First-principles data

compound; space group; case; functional; remark; result
methyl-terminated OSG (SiCOH) with Me/Si = 1.0 (Si22C22O33H66 cell); -; reaction Si-CH3 + H2O → Si-OH + CH4 of one molecule with one Si-CH3 bond, one site picked for a low-lying TS, d(Si–C) = 1.84 Å, attacked Si bound to 3 O + 1 C, leaving C to 3 H + 1 Si, ∠Si–C–X = 111°, 111°, 112°; PBE0-D3(BJ) on r²SCAN+rVV10 geometries; "not checked against measurements; the glass is a bond-switching model"; energy of the molecule beside the bond before it reacts (relative to the free gas and the empty glass) -0.36 eV
monoclinic (P21/c) ZrO2 with Al on 6.25% of the cation sites and Ta on 6.25% of the cation sites; -; clamped to the polar phase's (001) plane at +2% biaxial strain, in its own lowest orientation, one quasi-random Zr28Al2Ta2O64 cell; r²SCAN+rVV10; -; "effective coordination number of Al 5.4; mean bond length of Al 1.944 Å; effective coordination number of Zr 6.5; mean bond length of Zr 2.132 Å; effective coordination number of Ta 6.5; mean bond length of Ta 2.039 Å"
two-atom system of uncharged P and Ar in free space; -; lowest-energy state found, separate α and β spatial orbitals; scalar-relativistic r²SCAN; -; "net number of unpaired spins (2.8 Å apart) 3; net number of unpaired spins (3 Å apart) 3; net number of unpaired spins (3.25 Å apart) 3; net number of unpaired spins (3.5 Å apart) 3"
hydroxylated m-HfO2(-111) slab with 2.3 singly coordinated and 2.3 bridge-bonded OH groups per nm² of surface; -; "surface Hf atom (bonded to 6 O, and to O of the adsorbate; 1.6 Å below the adsorbate-free surface's top heavy atom; one of 2 alike) beside the adsorbed product of the step O-MoO2Cl* + H2O → O-MoO2(OH)* + HCl (earlier: MoO2Cl2 binds at O-H and loses Cl as HCl), areal coverage of 0.76 per square nanometer"; r²SCAN+rVV10; the product may have lower forms; "shortest bond length Hf-O 2.02 Å; longest bond length Hf-O 2.23 Å; bond length Hf-O (to the adsorbate) 2.16 Å"
aqueous conversion of [Bi(C2H5NO2)(OH)(H2O)3]²⁺ (distorted pentagonal pyramidal, singlet, ligand bound by 2 carboxyl O, protonated at amine N) to [Bi(C2H4NO2)(H2O)5]²⁺ (pentagonal bipyramidal, singlet, ligand bound by 1 amine N and 1 carboxyl O); -; "balanced by liquid water; ligand, in any protonation state: glycinate"; LC-ωPBE-D3(BJ)/SMD//B3LYP-D4 with no outer waters; not checked against measurements; standard Gibbs energy change at 25 °C 10.8 kJ/mol
corundum-type gallium oxide; -; S-for-O substitution (S_O), Δμi = 0 for all elements, relative to the elemental phases; rev-vdW-DF2 with HSE06 band edges; not checked against measurements; "formation energy with Fermi level in mid gap 4.70 eV; most stable charge with Fermi level in mid gap 0.00 e"
rhodium (Rh); Fm-3m, #225; hop of a single Ga impurity into an adjacent Rh vacancy, migration path of 2.69 Å, initial-to-final site vector (0, 0.5, 0.5) in crystal coordinates; PBEsol + a wind-force scattering model; "the same calculation in r2SCAN missed its lab check; its sign is often wrong in transition metals"; electron-wind coefficient K, the wind's effective charge times the resistivity (negative if pushed along the electron flow) (current along the jump) 48 μΩ cm
silicon nitride (Si3N4); P6_3/m, #176; isostructural with β-Si3N4, [2-1-13] tensile strain under uniaxial stress conditions; DFT (r2SCAN); -; stiffness of the softest long-wavelength acoustic wave (at 19.2% tensile strain) 27.9 GPa
clean copper (111) surface; -; reaction BuSH → SH* + C4H9* (BuSH = butanethiol), at a gas pressure of 10 Pa, in a 0.88 nm² simulation cell; transition-state theory on optB88-vdW//r²SCAN+rVV10; "r2SCAN+rVV10 missed its lab check on sticking probabilities; with estimated vibrations"; log10 of the rate constant of the reaction from the adsorbed state in s⁻¹ (250 °C) 3.2
amorphous SiO2 surface with an OH density of 4.1 nm⁻²; -; "reaction O-H* + Ru(EtCp)2 → O-Ru(EtCp)* + EtCpH (Ru(EtCp)2 = bis(ethylcyclopentadienyl)ruthenium) at a full inhibitor layer of hexamethyldisilazane (bound by SiMe3(NHSiMe3) + H* → SiC3H9* + SiC3H11N; 2.8 per nm²), less one molecule per cell,, at a gas pressure of 10 Pa, in a 1.45 nm² simulation cell"; transition-state theory on optB88-vdW//r²SCAN+rVV10; "not checked against measurements; one patch of a glass that a learned potential made; the slab has a lower form; with estimated vibrations"; "log10 of the net rate per site in s⁻¹, ignoring competing reactions (150 °C) -18.7; log10 of the net rate per site in s⁻¹, ignoring competing reactions (250 °C) -15.6; log10 of the net rate per site in s⁻¹, ignoring competing reactions (350 °C) -13.6"
third intermediate in the aqueous cleavage of the Si-N bond of Si(SiH3)(NH2)2-NHSiH3 (a cluster model of silicon-rich nitride) by HF; -; "3 further explicit waters, etchant at 1 mol/L, associative path; at this point: adduct"; B3LYP-D4/C-PCM; -; Si-N distance (bond to the leaving group) 1.816 Å
GeP3; R-3m; -; r²SCAN + Boltzmann transport with electron-phonon scattering; this method missed its lab check on Hall coefficients for a constant mean free path; "ordinary weak-field Hall coefficient at 295 K (negative if electron-like) (field along a) -6.45 ×10⁻¹⁰ m³/C; ordinary weak-field Hall coefficient at 295 K (negative if electron-like) (field along c) -5.21 ×10⁻¹⁰ m³/C; ordinary weak-field Hall coefficient at 295 K (negative if electron-like) (averaged over directions) -6.04 ×10⁻¹⁰ m³/C; phonon-limited Hall mobility at 295 K (from the means over directions) 29 cm²/(V s)"